{"formula": "a free-standing (101) film of 8 cation layers cut from polar orthorhombic (Pca21) Hf0.5Zr0.5O2", "case": "polar axis c, Hf and Zr in alternate planes, with 1 × (O²⁻ added on the positive face and O²⁻ taken off on the negative face) per 37 Å² cell", "xc": "r2SCAN+rVV10", "remark": "not checked against measurements; it may have no barrier to the lower form; only metastable", "polar displacement in the film's middle as a share of the bulk's (along the bulk's direction) [%]": 157, "polar displacement of the cations relative to the anions in the film's middle (in-plane magnitude) [Å]": 0.274, "polar displacement of the cations relative to the anions in the film's middle (toward the positive face) [Å]": 0.373}
{"formula": "freestanding (101)-oriented HfO2 thin film 12 cation layers thick, cut from the ferroelectric orthorhombic Pca2_1 phase", "case": "polar along c, F⁻ addition (positive face) paired with O-to-F exchange (negative face), 1 of each per cell, in-plane area 36 Å²", "xc": "r2SCAN+rVV10", "remark": "not checked against measurements", "polar displacement in the film's middle as a share of the bulk's (along the bulk's direction) [%]": 106, "polar displacement of the cations relative to the anions in the film's middle (in-plane magnitude) [Å]": 0.206, "polar displacement of the cations relative to the anions in the film's middle (toward the positive face) [Å]": 0.223}
{"formula": "freestanding (111)-oriented ZrO2 thin film 3 cation layers thick, cut from the ferroelectric orthorhombic Pca2_1 phase", "case": "polar axis ∥ c, surface O-to-F exchange (2 F per O) at a coverage of 4 exchanged O per 46 Å² on each face", "xc": "r2SCAN+rVV10", "remark": "not checked against measurements; it may have no barrier to the lower form; only metastable", "polar displacement in the film's middle as a share of the bulk's (along the bulk's direction) [%]": 73, "polar displacement of the cations relative to the anions in the film's middle (in-plane magnitude) [Å]": 0.185, "polar displacement of the cations relative to the anions in the film's middle (toward the positive face) [Å]": 0.117}
{"formula": "free-standing wz-ZnO(10-10) (bulk space group P6_3mc, thickness of 6 cation layers)", "case": "2×1 slab, coverage of 3 HF per 34 Å² on each face", "xc": "r2SCAN+rVV10", "remark": "not checked against measurements", "polar displacement in the film's middle as a share of the bulk's (along the bulk's direction) [%]": 100, "polar displacement of the cations relative to the anions in the film's middle (in-plane magnitude) [Å]": 0.625, "polar displacement of the cations relative to the anions in the film's middle (out-of-plane magnitude) [Å]": 0.001}
{"formula": "free-standing wz-GaN(11-20) (bulk space group P6_3mc, thickness of 10 cation layers)", "case": "clean film held at -2% biaxial lattice strain", "xc": "r2SCAN+rVV10", "remark": "not checked against measurements", "polar displacement in the film's middle as a share of the bulk's (along the bulk's direction) [%]": 100, "polar displacement of the cations relative to the anions in the film's middle (in-plane magnitude) [Å]": 0.610, "polar displacement of the cations relative to the anions in the film's middle (out-of-plane magnitude) [Å]": 0.000}
{"formula": "free-standing wz-AlN(11-20) (bulk space group P6_3mc, thickness of 10 cation layers)", "case": "H2O uptake: 1 per 27 Å² per face", "xc": "r2SCAN+rVV10", "remark": "not checked against measurements", "polar displacement in the film's middle as a share of the bulk's (along the bulk's direction) [%]": 100, "polar displacement of the cations relative to the anions in the film's middle (in-plane magnitude) [Å]": 0.587, "polar displacement of the cations relative to the anions in the film's middle (out-of-plane magnitude) [Å]": 0.000}